| crystal | symmetry | case | method | remark | result |
|---|---|---|---|---|---|
| Mg2ZnN2 | I4/mmm | +1% uniaxial strain along [100] | HSE06 | - | calculated smallest direct gap 1.379 eV |
| Tl2SnZn2Te4 | C2/m | - | LDA | without LO-TO splitting | top optical phonon 183 cm-1 |